DFT results

Formula, Symmetry, measured, Method, Theoretical band gap [eV]
rhombohedral SrCdHf2O6, "R-3, no. 148", -, r²SCAN, 4.06
AgAlTe2, I-42d, "band gap 2.27 eV (chalcopyrite, direct)", HSE06 with spin-orbit coupling, 1.92
beta-In2S3, -, "band gap 2.1 eV (β, indirect)", HSE06, 1.90
Na2Ba3Sr3Ca2B6N12, R-3m, -, HSE06, 3.16
monoclinic Ba7Ta16TcO48, "Cm, no. 8", -, r²SCAN, 2.81
orthorhombic Rb2(NO2)Br, "Amm2, no. 38", -, HSE06+D3, 4.60
monoclinic FeRuSi2, "P2_1, no. 4", -, r²SCAN, 0.00
orthorhombic Al2SiO5, "Pnnm, no. 58", "band gap 9.2 eV (andalusite, 300 K, normal-incidence specular reflectance)", DD-r2SCANH, 9.12
K3Co12Sn2As34, C2/m, -, r²SCAN, 0.00
NaFe10Co12Bi2, Pmma, -, r²SCAN, 0.00
AlIrTa2O8, Cmm2, -, HSE06, 2.68
monoclinic Al13TiO7N9, "Pm, no. 6", -, HSE06, 1.21